First-principles data

[SevenNet-l3i5 (machine-learned potential)] Ge₅Si₂ (Cm, monoclinic), neutral silicon vacancy (V(Si)) (site 2 of 4), supercell of 42 atoms, under germanium-rich conditions: formation energy = 1.46 eV
[SevenNet-l3i5 (machine-learned potential)] CsGeO₆I (P312, trigonal), neutral native iodine interstitial (Iᵢ), relative to the pure elements, supercell of 27 atoms: formation energy = 1.07 eV
[MS0] ordered W₀.₅Mo₀.₅Al (P4mm, tetragonal), neutral tungsten vacancy (V(W)), relative to the pure elements, supercell of 32 atoms (remark: doubtful: it includes the strain energy of another functional's geometry): formation energy = 2.80 eV
[r²SCAN] SrCaMgPAs (Cmc2₁, orthorhombic), neutral calcium vacancy (V(Ca)), relative to the pure elements, supercell of 60 atoms: formation energy = 4.64 eV